Simulation summary

When tetragonal LiAgSr₂As₂ (P-4m2) is calculated with DFT-PBEsol, the volume is 23.2 Å³/atom. When SnCd3Te4 (I-42m) is calculated with PET-OMAD-S (machine-learned potential), the volume is 36.8 Å³/atom. We ran PET-OMAD-S (machine-learned potential) on cubic AgSn₂ (Fm-3m) ((111) in-plane biaxial strain of +0.8%) and found that its volume is 24.7 Å³/atom. We ran r2SCAN+SOC on SbGa2Al3As6 (P3m1) and found that its volume is 24.5 Å³/atom. We ran optB86b-vdW on trigonal Al₂P (P-3m1) and found that its volume is 17.2 Å³/atom. We ran MS-B86bl on spinel Ni₂GeO₄ (at a pressure of 8 GPa) and found that its volume is 9.8 Å³/atom. When orthorhombic NiSn₂Pb₂ (Immm) is calculated with DFT (LDA), the volume is 23.8 Å³/atom. We ran vdW-DF2 on tetragonal Ti₂W (I4/mmm) ((001) in-plane biaxial strain of +1.5%) and found that its volume is 17.6 Å³/atom. When tetragonal LaIrGe₂Sn (I4mm) is calculated with DFT-r2SCAN, the volume is 21.7 Å³/atom. We ran optB88-vdW on trigonal Sc₂N (P-3m1) and found that its volume is 16.1 Å³/atom. When SrMo2Si2C (P4/mmm) is calculated with DFT-PBEsol, the volume is 16.2 Å³/atom. We ran DFT-HSE06 on LaCd3Al2 (P6/mmm) and found that its volume is 23.0 Å³/atom.